DFT results

## rhombohedral Al2O3 (alumina) [R-3, no. 148]
PBEsol results
computed Eg^dir: 5.840 eV
expt.: Al2O3 (α, R-3c): band gap 8.8 eV (300 K)

## AlBN2 [P3m1], at 2 GPa
GW (G0W0 from PBE) results
computed Eg^dir: 6.547 eV